{"compound": "slab of Si0.5Ge0.5(100)-(2×1) with each dimer atom capped by a single H and HCl subsequently added at an areal density of 1.6 nm⁻²", "system": "recoil ejection of H from the surface, T = 0 K, cell area A = 1.22 nm², E_recoil = 3.315 eV, outward and ⊥ surface, H bound to 1 surface Ge, height −0.49 Å relative to the topmost atom, single trajectory", "method": "r²SCAN molecular dynamics", "force on hydrogen directed back towards the surface at 2.26 fs [eV/Å]": 2.70, "force on hydrogen directed back towards the surface at 5.29 fs [eV/Å]": 2.19, "force on hydrogen directed back towards the surface at 9.86 fs [eV/Å]": 0.68, "force on hydrogen directed back towards the surface at 16.39 fs [eV/Å]": 0.27}
{"compound": "lead-doped 3C-SiC (F-43m) with [Pb_C] = 7.6×10²⁰ cm⁻³ (1.56% of that sublattice)", "system": "periodic neutral impurities, r2SCAN lattice of the undoped host, spin-orbit coupling neglected", "method": "DFT-r2SCAN", "remark": "not checked against measurements", "rms electron–impurity matrix element times supercell volume at momentum transfer 1.44 Å⁻¹, 0.00 eV from the band edge [eV Å³]": 130}
{"compound": "N diffusion along the coincidence interface of Cu(111) with β-Si3N4(0001)", "system": "matched at 9:1 surface cells, rotated by 0°, Si3N4 strained by -0.3% and -0.3%", "method": "RPBE", "remark": "the same calculation in r2SCAN missed its lab check; an idealized interface", "barrier to interstitial diffusion of N along [-101] [eV]": 1.96, "barrier to interstitial diffusion of N along [1-21] [eV]": 1.96}
{"compound": "monoclinic ZrO2", "space_group": "P21/c", "system": "Co on Zr's site, charge -2, spin 3/2, about C1 symmetry, nucleus: Co with 6 O at 2.06 to 2.32 Å, part of the defect and with the most spin", "method": "DFT-HSE06", "remark": "transition-metal guests' couplings missed their lab check; the orbital term is left out, and may be large", "isotropic hyperfine coupling constant of ⁵⁹Co [MHz]": -175, "b(⁵⁹Co) (defined by A∥ = a + 2b) [MHz]": 15.5}
{"compound": "gas-phase dissociative electron attachment e⁻ + Cu(thd)2 → Cu(thd)⁻ + thd", "system": "thd: 2,2,6,6-tetramethyl-3,5-heptanedionato", "method": "B2GP-PLYP-D3(BJ)//ωB97X-D3(BJ)", "remark": "not checked against measurements", "thermochemical onset at 0 K [eV]": 2.47}
{"compound": "2H-MoS2", "space_group": "P63/mmc", "system": "C on S's site next to Cl on S's site, 2H polytype, at the measured lattice, charge +1", "method": "DFT-r2SCAN", "remark": "such values missed their lab check, which had only other elements", "initial-state Mo 3d core-level shift (CLS) in binding energy vs. pristine bulk, mean over 3 atoms 1.8 Å from the defect centre [eV]": 0.38, "initial-state S 2p core-level shift (CLS) in binding energy vs. pristine bulk, mean over 5 atoms 3.4 Å from the defect centre [eV]": 0.30, "initial-state S 2p core-level shift (CLS) in binding energy vs. pristine bulk, mean over 6 atoms 3.7 Å from the defect centre [eV]": 0.34}
{"compound": "gaseous MgS", "system": "name: magnesium monosulfide", "method": "binary-encounter-Bethe (BEB) theory on G0W0 levels//ωB97X-D3(BJ)", "remark": "not checked against measurements", "total ionization cross section at an incident electron energy of 50 eV [Å²]": 10.2, "total ionization cross section at an incident electron energy of 70 eV [Å²]": 9.53, "total ionization cross section at an incident electron energy of 100 eV [Å²]": 8.37, "total ionization cross section at an incident electron energy of 200 eV [Å²]": 5.76, "total ionization cross section at an incident electron energy of 500 eV [Å²]": 3.04, "total ionization cross section at an incident electron energy of 1000 eV [Å²]": 1.76}
{"compound": "the aqueous cleavage of the In-N bond of InCl2(H2O)-NHIn(OH)2(H2O) (a cluster model of InN) by F⁻", "system": "3 further explicit waters, etchant at 1 mol/L, a path on which the metal first binds the new group", "method": "ωB97M-V/SMD//B3LYP-D4", "remark": "this method missed its lab check; the metal has fewer neighbors than in many solids, so may react far more easily than its film; the metal may hold too few waters; ωB97M-V's barriers on metals are below measured ones; forms with a further bridge, which can be much lower, were left out", "gas-phase electronic contribution to the activation free energy at 25 °C [kJ/mol]": 64.5, "continuum solvation contribution to ΔG‡ at 25 °C [kJ/mol]": 7.3, "ZPE part of the Gibbs barrier (25 °C) [kJ/mol]": -1.5, "thermal enthalpy correction to ΔG‡ (excluding ZPE) at 25 °C [kJ/mol]": -1.4, "activation entropy term −TΔS‡ at 25 °C [kJ/mol]": 1.6}
{"compound": "hydroxylated rutile SnO2(110) with 4.7 terminal OH and 4.7 bridging OH per nm²", "system": "reaction O-H* + Sn(dmamp)2 → O-Sn(dmamp)* + Hdmamp (first ligand exchange; dmamp = 1-dimethylamino-2-methyl-2-propoxo), in-plane supercell area 1.29 nm²", "method": "RPBE//r²SCAN+rVV10", "remark": "not checked against measurements; sensitive to the slab's thickness", "adsorption energy before reaction (negative if bound) [eV]": 0.25, "energy of reaction between isolated reactants and isolated products [eV]": -0.06, "best-site reaction energy including product desorption, from separated reactants to separated products (best of the sites found) [eV]": -0.29, "reaction energy from separated reactants to adsorbed products, before desorption [eV]": 0.89, "energy of desorption of the gaseous product [eV]": -0.96}
{"compound": "BN in the cubic F-43m structure with 6.25% of the N atoms replaced by O (5.3×10²¹ cm⁻³)", "system": "periodic neutral impurities, r2SCAN lattice of the undoped host, spin-orbit coupling neglected", "method": "DFT-r2SCAN", "remark": "the same calculation in HSE06 missed its lab check", "calculated doping-induced band gap change between the host-like band edges [eV]": 0.052}
{"compound": "excess Sc atom dissolved in fluorosilicate glass (SiOF) at 7% F", "system": "net charge +3, mean of per-cell minimum-energy sites", "method": "DFT-r2SCAN", "remark": "this method missed its lab check; the glass is a bond-switching model", "first-neighbour distance of the Sc atom [Å]": 2.11}
{"compound": "interstitial O near the interface of amorphous HfO2 on amorphous InGaZnO4", "system": "0.8 Å into the amorphous HfO2 from interface 2, bonded to 1 Hf + 1 In + 1 O at charge 0, bonded to 3 Hf + 1 In at charge -2", "method": "DFT-HSE06", "remark": "one site in one model; a metastable level; this method missed its lab check", "Et − Ev (0/-1), a-InGaZnO4 [eV]": 2.42, "thermodynamic transition level (0/-1), energy below the conduction band minimum of amorphous InGaZnO4 [eV]": 0.20, "Et − Ev (0/-1), a-HfO2 [eV]": 1.92, "thermodynamic transition level (0/-1), energy below the conduction band minimum of amorphous HfO2 [eV]": 3.64}